Task: estimate the hybrid DFT (HSE06) result for Li₂SiGe₃As₆ [No. 1].
Answer: LiGe₂As₃–LiSi₂As₃ mixing energy (Imm2 endmembers as reference) 0.013 meV/atom